We ran r²SCAN on tetragonal PaBiO4 (I41/amd) and found that its bulk modulus is 196 GPa.

We ran r²SCAN+U+rVV10 on triclinic Ti16GdGe15O47N (P1) and found that its bulk modulus is 56 GPa.

When orthorhombic Ru4Ti8Cu9La2O36 (Immm) is calculated with r²SCAN, the bulk modulus is 226 GPa.

We ran r²SCAN+rVV10 on PdRuIr2Te8 (P-1) and found that its bulk modulus is 92 GPa.

When tetragonal Au2Co3Ta4 (I4/mmm) is calculated with r²SCAN, the bulk modulus is 201 GPa.

When monoclinic Mo3Y2O12 (C2/c) is calculated with r²SCAN, the bulk modulus is 79 GPa.

When Cu2HgSnTe3Se (Cm) is calculated with r²SCAN+rVV10, the bulk modulus is 54 GPa.

We ran r²SCAN on Zr5Ni6Sn5 (I-4m2) and found that its bulk modulus is 137 GPa.

When triclinic Nb4Na13O17 (P-1) is calculated with r²SCAN, the bulk modulus is 70 GPa.

When orthorhombic Mn2TcV3 (Cmmm) is calculated with r²SCAN, the bulk modulus is 125 GPa.

When monoclinic Rh3CaAs2 (C2/m) is calculated with r²SCAN, the bulk modulus is 149 GPa.

We ran r²SCAN on Fe2NiAl3 (Pmmm) and found that its bulk modulus is 134 GPa.

We ran r²SCAN on hexagonal Ru3Mo (P-6m2) and found that its bulk modulus is 315 GPa.

When tetragonal In3Sc5Ra2O2 (I4/mmm) is calculated with r²SCAN, the bulk modulus is 34 GPa.

We ran r²SCAN on Os3Te2Se6 (R-3) and found that its bulk modulus is 93 GPa.

We ran r²SCAN on orthorhombic Au3CuPa2 (Pmm2) and found that its bulk modulus is 88 GPa.

We ran r²SCAN on orthorhombic SnCa2SrTe4 (Pmm2) and found that its bulk modulus is 36 GPa.

We ran r²SCAN on orthorhombic ordered Na0.5Li0.5B6C (Imma) and found that its bulk modulus is 175 GPa.

When orthorhombic MgAgPS4 (Pna21) is calculated with r²SCAN, the bulk modulus is 35 GPa.

We ran r²SCAN on monoclinic TiSi2O6 (C2) and found that its bulk modulus is 23 GPa.

When triclinic ZnCs4Se3 (P-1) is calculated with r²SCAN+rVV10, the bulk modulus is 14 GPa.

When NaIr5P3 (P4/nmm) is calculated with r²SCAN, the bulk modulus is 153 GPa.

When NaTiS4 (P21/c) is calculated with r²SCAN+rVV10, the bulk modulus is 30 GPa.

When cubic AlMn3 (Fm-3m) is calculated with r²SCAN, the bulk modulus is 91 GPa.

We ran r²SCAN on sulvanite-type Cu3TaS4 (P-43m) and found that its bulk modulus is 42 GPa.

When Lu2Cr2WO12 (Fddd) is calculated with r²SCAN, the bulk modulus is 77 GPa.

We ran r²SCAN on tetragonal Ni3W (I4/mmm) and found that its bulk modulus is 274 GPa.

We ran r²SCAN on hexagonal Ru7W (P-6m2) and found that its bulk modulus is 336 GPa.

We ran r²SCAN+rVV10 on tetragonal Hg6Y3Na2Rb (P4/nmm) and found that its bulk modulus is 44 GPa.

We ran r²SCAN+U on trigonal Mn3Ba2Rb2TeO12 (P-3m1) and found that its bulk modulus is 64 GPa.

We ran r²SCAN on LiCuZnSiS4 (P-421m) and found that its bulk modulus is 65 GPa.

We ran r²SCAN on Zr3O (R-3c) and found that its bulk modulus is 139 GPa.